1. MnIr2Ni6 (P-1), (001) slab, 21.6 Å thick film: r2SCAN+rVV10 (remark: not the ground state) work function 4.49 eV
2. ordered Zr0.6Ti0.4N (I4/mmm), (110) slab, 8.9 Å thick film: HSE work function 1.95 eV
3. Cs2WBr6 (cesium hexabromotungstate(IV)) (Fm-3m), (111) slab, 12.2 Å thick film: mBEEF work function 4.30 eV
4. FeAuSb4 (P21/c), (001) slab, 12.9 Å thick film: GGA-PBEsol work function 4.22 eV
5. monoclinic Cu2SiS3 (Cc), (010) slab, 5.5 Å thick film: r²SCAN work function 5.54 eV
6. CoAg3Cu2 (C2/m), (100) slab, 16.4 Å thick film: HSE (remark: doubtful) work function 4.20 eV
7. ZrGa2Al3 (C2/c), (001) slab, 11.7 Å thick film: GGA-PBEsol work function 4.12 eV
8. HfRhAs, thin (10-10)-oriented layer, film thickness ~11 Å, plane indexed on the ordered lattice, Zr replacing the outermost Hf atoms: TASK work function 2.71 eV
9. K2IrO4 (C2/m), (001) surface, 11.6 Å film: GGA-PBEsol work function 3.11 eV
10. Ca5Pd4Ag (P4/mmm), (110) slab, 9.9 Å thick film: HSE12s work function 2.94 eV
11. Ca2Ga3Al (Cm), (010) surface, 9.0 Å film: HSE work function 3.79 eV
12. Ir3Ni7 (C2/m), (110) surface, 10.4 Å film: GGA-PBEsol work function 5.04 eV
13. WMo2Cr (F-43m), (110) slab, 8.7 Å thick film: GGA-PBEsol (remark: doubtful) work function 4.80 eV
14. Ni5GaSe2 (I4/mmm), 2D sheet, 2 layers thick: HSE work function 5.00 eV
15. Ni6AuZn5 (P2/m), (001) surface, 18.7 Å film: r2SCAN+rVV10 (remark: doubtful: the cell's symmetry or starting geometry may have kept it from a lower structure) work function 4.96 eV
16. AgCu8 (R-3), (0001) slab, 12.5 Å thick film: r²SCAN work function 4.74 eV